First-principles data

| Crystal | System | Functional | Remark | Fermi level above the monoclinic HfO₂ VBM at which charge states +2 and +1 have equal formation energy [eV] |
|---|---|---|---|---|
| V_O near the interface of m-HfO₂ (001) over amorphous SiO₂ | d = 3.4 Å from interface 1 into the monoclinic HfO₂ layer, site with 3 Hf nearest neighbours | HISS | one site in one model; a metastable level in HSE06; the defect moves or rebonds away from this site; a nearby site is lower; a lower state of another sort isn't counted; the same calculation in HSE06 missed its lab check | 5.40 |